1. ordered WS1.5Te0.5 [P3m1, trigonal]: rVV10 lowest zone-center optical phonon frequency (negative if imaginary) 23.13 cm-1
2. Zn3In2O6 [R3m], +1.5% biaxial strain in the (0001) plane: hybrid DFT (HSE06) (0001) out-of-plane strain -1.286 %
3. AuV4C2S [P-6m2, hexagonal]: DFT (LDA) formation energy from the elements -0.67 eV atom⁻¹
4. ordered In0.6Ga0.4P [I-4m2, tetragonal]: DFT (PBEsol) conduction-band effective mass 0.07 m₀
5. ordered Cd0.5Hg0.5S [P-4m2, tetragonal], at 8 GPa: hybrid DFT (HSE06) (remark: without LO-TO splitting) ω_max(Γ) 326 cm-1
6. MgBe2ZnSe2S2 [P2]: mBEEF (remark: doubtful: the cell isn't fully relaxed) conduction-band effective mass 0.38 m₀
7. B7N4P3 [I-4m2]: DFT (PBEsol) Debye temperature (elastic) 1358 K
8. SnPd5Se2 [I4/mmm, tetragonal], +1.5% biaxial strain in the (001) plane: r2SCAN+D3(BJ) cell length a 4.039 angstrom, lattice parameter c 17.66 angstrom, D_calc 9.320 g/cc, average nearest-neighbor distance 2.572 angstrom, shortest Pd nearest-neighbour distance 2.496 angstrom, longest center-to-vertex distance in the Pd coordination polyhedron 2.856 angstrom
9. HgLi2SiS3Se [Cm, monoclinic]: DFT (r2SCAN) mean atomic volume 21.4 Å³ per atom
10. MgZr2Sn [I4/mmm]: hybrid DFT (HSE06) lowest zone-center optical phonon frequency (negative if imaginary) 108.9 cm-1
11. Al2InNP2 [P3m1, trigonal], at 4 GPa: hybrid DFT (HSE06) theoretical minimum vertical band gap 0.966 eV
12. GaNiO3 [P6_3/mmc, hexagonal], +1% biaxial strain in the (11-20) plane: DFT (PBEsol) theoretical bandgap 0.00 eV